Calculated properties

We ran r2SCAN+rVV10 on Fr2MoO2S2 (space group C2/c, no. 15) and found that its field gradient Vzz (Fr) is 7.24 ×10²¹ V/m², its field gradient's asymmetry (Fr) is 0.59, its field gradient Vzz (Mo) is 3.28 ×10²¹ V/m², its field gradient's asymmetry (Mo) is 0.99, its quadrupole coupling size (Mo) is 1.74 MHz and its highest NQR line (Mo) is 0.462 MHz. We ran DFT-r2SCAN on CsFeInH6 (space group P312, no. 149) and found that its energy above hull is 45 meV/atom, its cohesive energy is 2.49 eV/atom and its density is 4.30 g/cm³. We ran DFT-r2SCAN on BaYbAgS3 (space group C2/m, no. 12) and found that its states at Fermi level with spin-orbit coupling is 0.82 per eV per atom. We ran DFT-r2SCAN on Ag5CuF8 (space group R3m, no. 160) and found that its density is 5.89 g/cm³.